Calculated properties

Pb2OIF (Cmme) was studied in r²SCAN, where its computed lowest direct bandgap equals 3.13 eV. Within r²SCAN+rVV10, monoclinic Y3BiSe6 (No. 6) is found to have a computed lowest direct bandgap of 1.26 eV. Within r²SCAN, hexagonal CsKKr4Te (No. 187) is found to have a computed lowest direct bandgap of 2.05 eV. rhombohedral Rb3Sb7 (No. 160) was studied in HSE06, where its computed lowest direct bandgap equals 1.13 eV. rhombohedral Ca2Pt3O8 (No. 166) was studied in HSE06, where its computed lowest direct bandgap equals 3.15 eV, its ρ equals 7.74 g/cc and its E_compound − E_competing phases equals -52 meV/atom. Within r²SCAN+U, β-NiUO4 is found to have a computed lowest direct bandgap of 2.03 eV. Within HSE06, BaB2O3F2 (P31m) is found to have a computed lowest direct bandgap of 8.77 eV, a ρ of 4.62 g/cc and an E_compound − E_competing phases of 9 meV/atom. Within HSE06, Ca2Zn2TiN4 (R-3m) is found to have a computed lowest direct bandgap of 2.03 eV. Within HSE06, tetragonal rhodium vanadate (No. 109) is found to have a computed lowest direct bandgap of 1.37 eV. monoclinic LiCoFe4O8 (No. 8) was studied in r²SCAN+U, where its computed lowest direct bandgap equals 1.63 eV. rhombohedral LaLu(BO3)2 (No. 148) was studied in HSE06, where its computed lowest direct bandgap equals 6.86 eV, its ρ equals 5.69 g/cc and its E_compound − E_competing phases equals 25 meV/atom. Hg2CdTe3 (R3m) was studied in HSE06, where its computed lowest direct bandgap equals 0.36 eV.